* Y-211 (Y211): r2SCAN+U electric field gradient V$_{zz}$ at Ba 11.4 ×10²¹ V/m², electric field gradient asymmetry η at the barium nucleus 0.01, size of the Ba NMR quadrupolar coupling C$_Q$ 64.8 MHz, highest Ba NQR frequency 32.4 MHz, electric field gradient V$_{zz}$ at Cu -13.5 ×10²¹ V/m², electric field gradient asymmetry η at the copper nucleus 0.02
* Mg$_3$ZrCu$_8$ [P3m1]: r2SCAN electric field gradient V$_{zz}$ at Zr -2.39 ×10²¹ V/m², electric field gradient asymmetry η at the zirconium nucleus 0.00, size of the Zr NMR quadrupolar coupling C$_Q$ 10.2 MHz, highest Zr NQR frequency 3.05 MHz
* SrCu$_8$P$_4$ [I4/m]: r2SCAN electric field gradient V$_{zz}$ at Sr 2.07 ×10²¹ V/m², electric field gradient asymmetry η at the strontium nucleus 0.00, size of the Sr NMR quadrupolar coupling C$_Q$ 15.3 MHz, highest Sr NQR frequency 2.55 MHz, electric field gradient V$_{zz}$ at P 1.34 ×10²¹ V/m², electric field gradient asymmetry η at the phosphorus nucleus 0.73
* Sr$_2$ScO$_3$I [P4/nmm]: r2SCAN+rVV10 electric field gradient V$_{zz}$ at Sc 5.49 ×10²¹ V/m², electric field gradient asymmetry η at the scandium nucleus 0.00, size of the Sc NMR quadrupolar coupling C$_Q$ 29.2 MHz, highest Sc NQR frequency 6.26 MHz, electric field gradient V$_{zz}$ at I 5.87 ×10²¹ V/m², electric field gradient asymmetry η at the iodine nucleus 0.00